According to r²SCAN+rVV10, melt-quenched amorphous Ge0.35Sb0.31Se0.25S0.09 (remark: a learned potential made the glass) has a density d of 5.10 g/cc.